Computed values

Within HSE06@PBE, Cs₆OCl₄ (R3̄c, rhombohedral) (biaxial ε∥ = +2%, (0001) plane) is found to have a computed band gap Eg of 3.27 eV. Within SCAN, Al₂In₄P₅As (Pm, monoclinic) is found to have a computed band gap Eg of 1.16 eV.